Calculated properties

Formula & System & Method & Remark & Lowest harmonic frequency in the band [cm-1] & Highest harmonic normal-mode frequency within the band [cm-1] \\
\hline
(101) surface of α-cristobalite SiO$_2$ with 4.9 Q³ silanols/nm² & band of the antisymmetric N-C stretch of CH3 bonded to N (2 modes per cell) at the reacting site after the step Al-O-H* + Hf(NMe2)4 → Al-O-Hf(NMe2)3* + HNMe2 (earlier: AlMe3 monomer binds at O-H and loses Me as CH4, then H2O replaces the grafted group's Me with OH, releasing CH4 (twice)), 1.6 nm² cell & r2SCAN+rVV10 & such values missed their lab check in r2SCAN+rVV10; the product may have lower forms & 1163 & 1177 \\